Calculated properties

Formula & Symmetry & Case & Functional & Remark & Result \\
\hline
hydrogen transfer to the surface (SiHCl$_{3}$* → SiCl$_{3}$* + H*) on tetragonal WSi$_{2}$(112) with Si termination and an initial Si adatom density of 14.5 nm⁻² & - & periodic surface cell of 1.24 square nanometres & harmonic transition-state theory on optB88-vdW//rev-vdW-DF2 & the same calculation in rev-vdW-DF2 missed its lab check on clean surfaces' barriers; an adsorbed state may be short-lived; the search may have missed a lower arrangement of the layer & log₁₀ of the forward rate constant k$_{f}$ (s⁻¹) at 200 °C 7.6; log₁₀ of the forward rate constant k$_{f}$ (s⁻¹) at 300 °C 8.4; log₁₀ of the forward rate constant k$_{f}$ (s⁻¹) at 400 °C 9.0 \\
gaseous Sn(OtBu) & - & name: (tert-butoxo)tin & binary-encounter-Bethe (BEB) theory on G0W0 levels//ωB97X-D3(BJ) & this method missed its lab check & maximum total electron ionization cross section σ$_{max}$ 18.2 Å² \\
tetragonal Nb$_{4}$N$_{3}$ & I4/mmm & vacancy-mediated potassium diffusion, Nb sublattice, paired with V_Nb, rich limits at the elemental references or the onset of spontaneous vacancy formation, other compounds not considered & r2SCAN & this method missed its lab check; diffusion in real samples may be far faster & Nb-rich activation energy for diffusion via equilibrium vacancies 5.15 eV; N-rich activation energy for diffusion via equilibrium vacancies 3.52 eV \\
gaseous SnH3(SMe) & - & name: trihydrido(methanethiolato)tin & binary-encounter-Bethe (BEB) theory on G0W0 levels//ωB97X-D3(BJ) & this method missed its lab check & maximum total electron ionization cross section σ$_{max}$ 12.7 Å² \\
fluorinated monoclinic HfO2(-111), with 18.3 F per nm² & - & reaction Hf* + 4 F* + 2 HCOOH(g) → Hf vacancy + HfF2(HCOO)2(g) + 2 HF(g) at a top Hf atom (originally bonded to 6 F; already out on the surface, 6.3 Å from its lattice site), in a rebuilt form of the surface, 1.31 nm² cell & HSE06-D3(BJ)//r²SCAN+rVV10 & r2SCAN+rVV10 missed its lab check on which materials etch; the surface has many rebuilt forms, and lower ones may exist; the surface is metastable, as it has a lower form & overall reaction energy, normalised to the number of atoms removed 2.80 eV \\
monoclinic indium gallium zinc oxide (InGaZnO$_{4}$) & P2/m & tin–tungsten defect pair (SnIn–WIn), ordered cations, on the In site with 6 O neighbours (mean 2.19 Å) and the In site with 6 O neighbours (mean 2.19 Å), spin 1 μB at q = +3 and 2 μB at q = +2, metastable configuration at q = +2 & HISS & the pair isn't bound at some charges; the carrier changes its orbital on the way; from an extrapolated curve; such barriers missed their lab check, and real ones can be far lower & classical thermal barrier for electron capture from the 1D configuration-coordinate model, starting charge state +3 0.00 eV; classical hole trapping barrier from configuration-coordinate potential energy curves, defect charge +2 before capture 0.71 eV \\
In-Zn-O in the amorphous phase (In:Zn at. ratio 1:3) & - & In atom (bonded to 6 O; 3.87 Å from the defect) at interstitial H (charge -1; as a hydroxyl; nearest metals Zn at 2.5 Å, Zn at 2.6 Å, Zn at 2.7 Å, Zn at 2.7 Å and Zn at 2.8 Å) & HSE06 on r²SCAN geometries & such values missed their lab check, which had only other elements; a learned potential made the glass; it may ionize in a larger cell; metals trap two of the electrons, and in HSE06 such forms are almost never as stable as charge +1; includes a lasting rearrangement of the glass & ¹¹⁵In C_Q 142 MHz \\
germanium monovacancy near the interface of GeO$_{2}$ with the (001) face of germanium & - & mixed Ge/O coordination (1 Ge, 3 O), 0.1 Å inside a-GeO$_{2}$ from interface 2 & HISS & one site in one model; a metastable level in HSE06; the defect moves or rebonds away from this site; the same calculation in HSE06 missed its lab check & -1/-2 CTL with respect to the VBM of Ge 0.68 eV \\